DFT results

With spin-polarized r2SCAN+rVV10 on geometries relaxed without spin, we obtain for a short-circuited Ru(0001)/Hf0.5Zr0.5O2(111)/Ru(0001) capacitor with a polar Pca2_1 film (6 cation planes thick, ordered alloy, hcp Ru strained to fit the film, abrupt single-domain model, polarization counted from cubic fluorite, with W in place of all the outermost cations and 1 O added for each outermost cation at its top interface, at the top electrode) (remark: the same calculation in r2SCAN+rVV10 missed its lab check; includes any change in the interface's bonding) an electron barrier change ΔΦn upon polarization switching (away from the electrode minus toward it) of 0.34 eV.
With r2SCAN+rVV10, we obtain for ferroelectric orthorhombic (Pca2_1) HfO2(001) sandwiched between short-circuited Si-terminated MoSi2(001) electrodes (8 cation planes thick, tetragonal MoSi2 strained to fit the film, abrupt single-domain model, polarization counted from cubic fluorite) (remark: this method missed its lab check; includes any change in the interface's bonding) an electron barrier change ΔΦn upon polarization switching (away from the electrode minus toward it) of -0.68 eV, a change in electron Schottky barrier height on polarization reversal, scaled to a thick film (P away from minus toward the electrode) of -0.58 eV and an effective screening length λ of -0.047 Å.
With TASK on r2SCAN+rVV10 geometries, we obtain for a shorted capacitor of polar (Pca21) HfO2 (111) between Pt(111) electrodes (6 cation planes thick, fcc Pt strained to fit the film, abrupt single-domain model, polarization counted from cubic fluorite) (remark: the same calculation in r2SCAN+rVV10 missed its lab check; an electrode reconstructed; includes any change in the interface's bonding) an electron barrier change ΔΦn upon polarization switching (away from the electrode minus toward it) of -0.12 eV.
With PBEsol with a finer k-mesh on r2SCAN+rVV10 geometries, we obtain for a wurtzite-phase Al0.75Sc0.25N (0001) layer between two grounded B-terminated TiB2 (0001) contacts (8 cation layers, cation-ordered alloy with the minority species in zigzag chains, AlB2-structured TiB2 strained into lattice match with the film, sharp-interface monodomain model) (remark: the same calculation in r2SCAN+rVV10 missed its lab check; the electrode is strained by up to 6.8%; includes any change in the interface's bonding) an electron barrier change ΔΦn upon polarization switching (away from the electrode minus toward it) of -1.19 eV.